DFT results

## MoCuAl4 (P4/mmm, No. 123), (101) surface plane, 13.5 Å film
PBEsol results
remark: doubtful: the cells may differ in a second way, such as a distortion that only some of them made, so their differences needn't come from the stated change
surface energy σ: 1.0 J m⁻²

## Sc3PtGa5 (P-62m, No. 189)
PBEsol results
elastic stiffness c33: 192.2 GPa
elastic stiffness c44: 90.23 GPa
Poisson's ratio (Hill): 0.233
polycrystalline P-wave velocity: 5.321 km s⁻¹
speed of sound (shear waves, polycrystal): 3.139 km s⁻¹
Debye temperature (elastic): 402.2 K

## 1T-TiS2 (P-3m1), Pt substituting for Ti, 1 in 9
SCAN+rVV10 results
remark: doubtful: it includes the strain energy of another functional's geometry
energy of substitution: 3.6 eV

## Hf3Al2, film, in (100) orientation,, about 11 Å thick, with Ga for the outermost Al
r2SCAN results
D(E) averaged from about 0.2 eV below to about 0.2 eV above EF: 0.964 states/eV per atom

## TaCo3 (I4/mmm, No. 139), (100) surface plane, 7.2 Å film
HSE06 results
workfunction: 4.2 eV

## Hf3Rh2NiGa3 (P31m, No. 157), neutral rhodium vacancy (VRh), 27-atom cell, from the pure elements
r2SCAN+SOC results
remark: doubtful: it includes the strain energy of another functional's geometry
formation energy: 2.7 eV

## quadruple perovskite GdMn4Cu3O12, neutral manganese-on-copper antisite defect (MnCu), 40-atom cell
r2SCAN results
D(E) averaged from about 0.4 eV below to about 0.4 eV above EF: 0.223 states/eV per atom
spin polarization near the Fermi level: 20.31 %
total spin moment per cell: 49.77 μ_B
largest single-site spin moment (m_max): 6.968 μ_B

## YZn4Ga2 (Cmmm, No. 65), (110) surface plane, 3.9 Å film
LDA results
D(E) averaged from about 0.2 eV below to about 0.2 eV above EF: 0.577 states/eV per atom

## Sc3AsSeS (Imm2, No. 44)
PBEsol results
bulk modulus K: 96 GPa

## Hf4Co7Ge6 (Im-3m, No. 229), lanthanum dopant on a hafnium site (LaHf), 1 in 8
HSE12s results
D(E) averaged from about 0.4 eV below to about 0.4 eV above EF: 0.435 states/eV per atom

## Ag9Cu (P4/mmm, No. 123), (101) surface plane, 8.5 Å film
PBEsol+D3(BJ) results
calculated band gap Eg: 0.0 eV

## Te (Pm-3m, No. 221), (001) surface plane, 9.5 Å film
MS2 results
workfunction: 4.5 eV
expt.: Te (P3121): work function 4.73 eV (approximate, photoelectric threshold)